Q: What does HSE06 give for MoWO6 (space group P4mm) (remark: doubtful: it includes the strain energy of another functional's geometry)?
A: The WO$_{3}$–MoO$_{3}$ mixing energy (P4/nmm endmembers as reference) is 2.710 meV atom⁻¹.